{"formula": "Rh_6 on clean monoclinic ZrO2(-111)", "case": "energetically best arrangement flat on the substrate", "xc": "r2SCAN+rVV10", "shortest Rh-Rh distance within the cluster [Å]": 2.45, "shortest distance to a surface O atom [Å]": 2.02, "net Bader charge on the cluster [e]": 0.19, "net Hirshfeld spin moment on the cluster [μB]": 5.8, "adhesion energy against the free cluster frozen in this shape (positive if bound) [eV]": 8.03}